First-principles data

With a collision-limit estimate on CCSD(T)//PBE0-D3(BJ), we obtain for the gas-phase reaction Zn(iBu)Cl → ZnCl + iBu (remark: not checked against measurements) a log10 of the upper-bound first-order rate constant (s⁻¹) in the high-pressure limit at 200 °C of -16.2, a log10 of the upper-bound first-order rate constant (s⁻¹) in the high-pressure limit at 300 °C of -10.0 and a log10 of the upper-bound first-order rate constant (s⁻¹) in the high-pressure limit at 400 °C of -5.7.

With r2SCAN + T-matrix, we obtain for Y on Al's site in alpha-Al2O3 (R-3c) (neutral) (remark: not checked against measurements) a phonon-scattering resonance frequency f_res of 3.8 THz.

With HSE, we obtain for oxygen vacancy in amorphous In–Zn–O (In:Zn = 1:2) (site-averaged) (remark: a learned potential made the glass; not checked against measurements) a minimum one-hop energy barrier for vacancy migration, charge +2 of 0.48 eV.

With RPBE//rev-vdW-DF2, we obtain for Rh(Me-amd)(CO)2 adsorbed on Si-terminated MnP-type RhSi(011) (axes b < a < c) (Me-amd: N,N'-dimethylacetamidinate) (remark: the same calculation in rev-vdW-DF2 missed its lab check on binding energies; some starts fell apart, so it may be short-lived) a harmonic-oscillator adsorption free energy at 10 Pa, 200 °C of -0.02 eV, a harmonic-oscillator adsorption free energy at 10 Pa, 300 °C of 0.30 eV and a harmonic-oscillator adsorption free energy at 10 Pa, 400 °C of 0.62 eV.

With r2SCAN+rVV10, we obtain for Zn0.67Mg0.33O (wurtzite), Sc content 4.17% of cation sites, compensating cation vacancies 2.08% of cation sites (unstressed single-domain crystal, disorder represented by a single Zn29Mg16Sc2O48 quasirandom cell) a clamped-ion C33 of 275 GPa.

Calculations on an O atom (bonded to 1 In, 2 Ga and 1 Zn; 3.04 Å from the defect) at an O vacancy (charge 0; the missing O was bonded to 1 In, 1 Ga and 1 Zn; nearest metals Ga at 1.6 Å, In at 2.4 Å, Zn at 2.5 Å, Zn at 2.8 Å and In at 3.0 Å) in melt-quenched amorphous InGaZnO4 (quench rate 270 K/ps) with LAK on r2SCAN geometries (remark: such values missed their lab check; a learned potential made the glass; it may ionize in a larger cell) yield a ¹⁷O QCC (C_Q) of -2.07 MHz.

Calculations on I_{As} in GaAs (in the q = +2 charge state) with HSE yield an isotropic on-site force constant of I of 4.3 eV/Å².

With HSE06 on r2SCAN+rVV10 geometries, we obtain for wurtzite ZnO with 4.17% Li and 4.17% In on the cation sublattice (fully relaxed Zn44Li2In2O48 supercell, one special quasi-random structure) (remark: this method missed its lab check) a calculated band gap Eg (counting any defect levels) of 2.4 eV.

With r2SCAN+rVV10, we obtain for a full inhibitor layer of (dimethylamino)dimethyl(octyl)silane (bound by SiMe2(nOct)(NMe2) + H* → SiC10H23* + C2H7N) on methyl-terminated amorphous SiO2 with residual OH (2.8 Si-CH3 and 1.4 OH per nm²), a model of SiOCH (grafting density 0.7 molecules/nm², 1.45 nm² simulation cell) (remark: one more molecule would fit; one patch of a glass that a learned potential made; the slab may have a lower form) a covered area fraction (van der Waals spheres) of 0.48, a diameter of the largest gap in the layer of 5.4 angstrom and a mean vertical distance from the surface to the molecules' topmost atoms of 3.3 angstrom.

Calculations on wurtzite AlN with Ca on 8.33% of the cation sites and Si on 8.33% of the cation sites ((0001) film at 0% biaxial strain, one quasi-random Al40Ca4Si4N48 cell) with r2SCAN+rVV10 (remark: this method missed its lab check) yield a kt² of 7.3 %.

Calculations on regular network O atom close to the interface of amorphous Al2O3 on amorphous InGaZn4O7 (3.0 Å into the amorphous Al2O3 from interface 2, total charge +1, reaction: O-H → H on another O, sought towards the channel's middle) with r²SCAN (remark: one path at one site in one model; only H's modes are counted; not checked against measurements) yield a zero-point vibrational energy (ZPVE) correction to the forward barrier height, with H of -0.126 eV, a zero-point energy correction to the forward activation energy, with deuterium of -0.089 eV, a change in reverse barrier height due to zero-point energy, H case of -0.143 eV, a zero-point energy correction to the reverse barrier for deuterium of -0.101 eV, a reaction ZPE change, products minus reactants, with ¹H of 0.018 eV and a zero-point energy contribution to ΔE of reaction, with deuterium of 0.012 eV.

Calculations on aluminum–N(CH3)2 fragment on the Al/Sc-terminated Al3Sc(111) surface with optB88-vdW//rev-vdW-DF2 (remark: the same calculation in rev-vdW-DF2 missed its lab check) yield a formation energy taking Al(s), CH4(g), NH3(g) and H2(g) as the reference states of 0.99 eV.